Simulation summary

Formula  Symmetry  System  Theory  Result
(011)-oriented MgZnRhO4 surface  Imma, orthorhombic  terminated by a half layer of Rh, with Zn beneath  DFT (r2SCAN)  local moment on the rhodium atoms nearest the surface 0.16 μB
(310)-oriented Ta2MoO6 surface  C2/m, monoclinic  O-terminated, with O, TaO and Mo beneath  DFT (r2SCAN)  local moment on the molybdenum atoms nearest the surface 2.41 μB
Y2Co2In  Cmmm  (010) surface, ending in half a plane of In over Y  DFT (r2SCAN)  local moment on the cobalt atoms nearest the surface 1.50 μB
(101)-oriented Mn5GeB2 surface  I4/mcm, tetragonal  terminated by a half layer of Mn, with Mn and B beneath  DFT (r2SCAN)  local moment on the manganese atoms nearest the surface 3.96 μB
(010)-oriented SrCaYRuO6 surface  Pc, monoclinic  O-terminated, with O and Sr beneath  DFT (r2SCAN)  local moment on the ruthenium atoms nearest the surface 1.37 μB
(001)-oriented GdNiSb2 surface  P4/nmm, tetragonal  terminated by a half layer of Sb, with Gd beneath  DFT (r2SCAN)  local moment on the gadolinium atoms nearest the surface 7.08 μB
SrFe2OS2  Pmmn  (011) surface, ending in FeS2 over Sr  DFT (r2SCAN)  local moment on the iron atoms nearest the surface 2.94 μB
(101)-oriented NiPt2 surface  I4/mmm, tetragonal  terminated by a half layer of Ni, with Pt beneath  DFT (r2SCAN)  local moment on the nickel atoms nearest the surface 1.17 μB; local moment on the platinum atoms nearest the surface 0.36 μB
(103)-oriented CaCo2Ge2 surface  I4/mmm, tetragonal  Co-terminated, with Ge beneath  DFT (r2SCAN)  local moment on the cobalt atoms nearest the surface 1.47 μB
CoFeO(PO4)  Pnma, orthorhombic  (100) facet, O-terminated, with Fe beneath  r2SCAN+U  local moment on the iron atoms nearest the surface 3.75 μB; local moment on the cobalt atoms nearest the surface 2.53 μB
(210)-oriented rock-salt CrN surface  Fm-3m, cubic  CrN-terminated, with CrN beneath  DFT (r2SCAN)  local moment on the chromium atoms nearest the surface 2.29 μB
(010)-oriented NiPt5 surface  Cmmm, orthorhombic  terminated by 2 Pt, with NiPt beneath  DFT (r2SCAN)  local moment on the nickel atoms nearest the surface 1.22 μB
(0001)-oriented hexagonal CoSe surface  -  terminated by a half layer of Se, with Co beneath  DFT (r2SCAN)  local moment on the cobalt atoms nearest the surface 1.69 μB
(001)-oriented ScFeSi surface  Pnma, orthorhombic  Sc-terminated, with Si beneath  DFT (r2SCAN)  local moment on the iron atoms nearest the surface 2.57 μB
(10-12)-oriented NiIrF6 surface  P-31c, trigonal  terminated by 2 F, with 2 F beneath  DFT (r2SCAN)  local moment on the nickel atoms nearest the surface 1.62 μB; local moment on the iridium atoms nearest the surface 0.52 μB
(100)-oriented NiTi2S4 surface  C2/m, monoclinic  terminated by a half layer of Ni, with 2 S beneath  DFT (r2SCAN)  local moment on the nickel atoms nearest the surface 0.19 μB; local moment on the titanium atoms nearest the surface 0.21 μB